Calculated properties

Within r2SCAN, AsLaO2Ti in No. 63 is found to have an Im ε_inter at ħω = 0.5 eV of 12, an Im ε_inter at ħω = 0.75 eV of 11, an Im ε_inter at ħω = 1 eV of 8.8, an Im ε_inter at ħω = 1.25 eV of 6.8, an Im ε_inter at ħω = 1.5 eV of 5.7 and an Im ε_inter at ħω = 2 eV of 6.7.